formula, case, theory, remark, "stable defect charge at E_F − E_V = 0, with E_V that of a-In₂O₃ [e]", equilibrium charge state at E_F = E_C in a-In₂O₃ [e]
an O vacancy with 2 N in place of 2 O beside it near the interface of amorphous HfO2 on amorphous In2O3, 5.4 Å into the amorphous HfO2 from interface 1, HISS, one site in one model; shallow levels aren't counted; involves a charge at which two N have bonded as N2 or its anion; the defect moves or rebonds away from this site; includes a wider rearrangement of the stack, 6, 4